DFT results

DFT (PBEsol) gives the tr3-CaSi2 (10-11) surface (6.5 Å film) a γ_surf of 0.99 J/m^2.
PET-OMat-S (machine-learned potential) predicts that the scheelite-type CaMoO4 (0 0 1) surface (space group I41/a) (5.8 Å film) has a γ_surf of 0.35 J/m^2.
DFT (PBEsol) predicts that B6Hf2Y (space group R-3m) has a density ρ of 9.096 g cm⁻³, a mean nearest-neighbour distance of 2.060 angstrom, a lattice constant a of 5.502 angstrom, a lattice parameter c of 10.67 angstrom, a mean separation ⟨d⟩ between yttrium and its 12 closest neighbors of 2.562 angstrom and a mean separation ⟨d⟩ between hafnium and its 12 closest neighbors of 2.551 angstrom.
revPBE gives a neutral Ca vacancy in CaGa2Sb2 (space group R-3m) (35-atom cell) a density of states N(E) averaged over approximately EF ± 0.4 eV of 0.174 states/eV per atom.
DFT (PBEsol) predicts that the (11-20) surface of InGaS3 (space group R3c) (9.5 Å film) has a valence band maximum below the vacuum level of 6.48 eV.
RPBE gives the rutile-type O2Si (1 1 0) surface (15.0 Å film) a valence band maximum below the vacuum level of 7.77 eV. Experiment gives O2Si (amorphous) an ionisation energy of 9.4 eV.
DFT (PBE) gives the (111) surface of NiSi2 (space group Fm-3m) (9.4 Å film) a γ_surf of 1.01 J/m^2.
DFT-LDA predicts that Pd2Pt2Si3Ge (space group Pm) has a calculated Eg of 0.00 eV.
DFT (PBE) gives the (100) surface of Pt3Ni4 (space group C2/m) (10.7 Å film) a mean nearest-neighbour distance of 2.523 angstrom, a height difference between the highest and lowest nuclei in the film of 9.933 angstrom and a shortest interatomic contact of 2.456 angstrom.
HSE06@PBE predicts that the beta-N4Si3 (0001) surface (7.3 Å film) has a valence band maximum below the vacuum level of 6.70 eV.
PW91 predicts that the CNTi2 (1 1 0) surface (space group P4/mmm) (6.4 Å film) has a density of states N(E) averaged over approximately EF ± 0.2 eV of 0.319 states/eV per atom.
DFT (PBEsol) predicts that Li2Fe2PAs (space group P4mm) has an elastic tensor component C33 of 115.7 GPa and an elastic tensor component C44 of 32.41 GPa.